Calculated properties

Cu2Au4Ga in I4/mmm by r2SCAN meta-GGA → worst-axis ρ0λ 12.0 ×10⁻¹⁶ Ω m²
Tl3NpI2Br6 in C2/m by r²SCAN+U → EFG Vzz (I) 60.4 ×10²¹ V/m², η of the EFG at I 0.12, absolute value of the nuclear quadrupole coupling constant of iodine 1004 MHz, highest-frequency I NQR line 300 MHz
Tl3BrCl2 in Immm by r²SCAN+rVV10 → normalized first moment of the occupied Cl 3p projected density of states about the VBM -2.37 eV
K4Mg3MnF12 in Im-3m by r²SCAN+U → rigidity modulus 45.1 GPa, modulus of elasticity 113 GPa, negative ratio of transverse to axial strain 0.25, density 3.24 g/cm^3, K 76.1 GPa, universal elastic anisotropy (AU) 0.05
Sr3Cr2MoO9 in P-3m1 by r²SCAN+U → pressure derivative of the band gap -17.7 meV/GPa, calculated bandgap volume deformation potential αV 3.00 eV, calculated volume deformation potential of the minimum direct band gap 2.71 eV, logarithmic derivative of the magnetic moment with respect to volume 0.36, K 170 GPa
Cs3CdCl5 in I4/mcm by r²SCAN+rVV10 → me* in the ab plane 0.59 m_0, effective electron mass in the c direction 0.53 m_0
Ga2ZrCl6 in P2_1/c by r²SCAN + spin-orbit coupling → spin-orbit-induced spin splitting in the valence band 0.00 meV, valence-band linear Rashba/Dresselhaus spin-splitting coefficient 0.00 eV Å, conduction-band spin splitting 0.00 meV, linear spin-splitting coefficient of the conduction band 0.00 eV Å
La2Ag3AuAl4 in P-4m2 by r2SCAN meta-GGA → rigidity modulus 36.1 GPa, modulus of elasticity 95.0 GPa, negative ratio of transverse to axial strain 0.32, density 7.10 g/cm^3, K 86.7 GPa, universal elastic anisotropy (AU) 0.49
ordered AgIn0.5Al0.5 in P4/mmm by r2SCAN meta-GGA → wavelength of the reflectance dip 440 nm, R at the reflectance dip 69 %
Hf4ZrC4 in I4/m by r2SCAN meta-GGA → imaginary part of the interband dielectric function at 3 eV 10, imaginary part of the interband dielectric function at 5 eV 7.6
La2CuInSe4 in Cmcm by r²SCAN+rVV10 shifted to the HSE06 gap → a-axis refractive index at 589 nm 3.17, index of refraction for b-polarized light (589 nm) 3.03, refractive index at 589 nm for light polarized along c 3.12
ordered AgInTe0.5Se1.5 in C2 by HSE06 hybrid DFT → calculated energy band gap 0.9 eV